Computed values

With r2SCAN+rVV10, we obtain for AlPSe2S2 (space group C2) a shear modulus of 7 GPa and a Young's modulus of 18 GPa.
With r2SCAN+U, we obtain for monoclinic ferric sulphate a shear modulus of 42 GPa and a Young's modulus of 102 GPa.
Calculations on Sn4TeS3 (space group Pm) with r2SCAN+rVV10 yield a shear modulus of 20 GPa and a Young's modulus of 50 GPa.
Calculations on Cu2BeGeTe4 (space group I-4) with r2SCAN meta-GGA yield a shear modulus of 31 GPa and a Young's modulus of 79 GPa.
Calculations on the thorium cobalt carbide ThCoC2 (space group Amm2) with r2SCAN meta-GGA yield a shear modulus of 98 GPa and a Young's modulus of 252 GPa.
Calculations on Cu3GeSe4 (space group I-42m) with r2SCAN meta-GGA yield a shear modulus of 26 GPa and a Young's modulus of 70 GPa.
With r2SCAN meta-GGA, we obtain for MnPd15Au4 (space group P4/mmm) a shear modulus of 51 GPa and a Young's modulus of 139 GPa.
Calculations on sphalerite-type cadmium telluride with r2SCAN meta-GGA yield a shear modulus of 14 GPa and a Young's modulus of 38 GPa. As measured, it has a shear modulus of 14.2 GPa and a Young's modulus of 37 GPa (zincblende).